Calculated properties

When the band of the O-H stretch of OH bonded to Si (2 modes per cell) at the reacting site before the step O-H* + Mo(NtBu)2(NMe2)2 → O-Mo(NtBu)2(NMe2)* + HNMe2 on hydroxylated (101) face of α-cristobalite SiO2 with 4.9 OH nm⁻² present as single silanols (1.6 nm² cell) is calculated with rev-vdW-DF2 (remark: such values missed their lab check in r2SCAN+rVV10), the intensity-weighted harmonic frequency ΣI_iω_i/ΣI_i is 3622 cm^-1.
We ran r2SCAN+rVV10 on the band of the rock of PH2 bonded to Ge (one mode per cell) at the reacting site after the step PH3(g) → PH2* + H* (at the two atoms of one dimer (bare Ge and bare Ge)) on bare Si(001)-2×1 (2.4 nm² cell) (remark: the product may have lower forms) and found that its harmonic vibrational frequency is 688 cm^-1 and its harmonic freq. (deuterated, H → D) is 494 cm^-1.